DFT results

[r²SCAN] O vacancy with 2 N in place of 2 O beside it near the interface of monoclinic HfO2(001) on amorphous SiO2, 0.2 Å into the monoclinic HfO2 from interface 1 (remark: one site in one model; a metastable level in HSE06; the defect moves or rebonds away from this site; includes a wider rearrangement of the stack; the same calculation in HSE06 missed its lab check): +1/0 transition energy with respect to the valence-band top of monoclinic HfO2 = 1.71 eV, 0/-1 transition energy with respect to the valence-band top of monoclinic HfO2 = 4.58 eV, -1/-2 transition energy with respect to the valence-band top of monoclinic HfO2 = 3.42 eV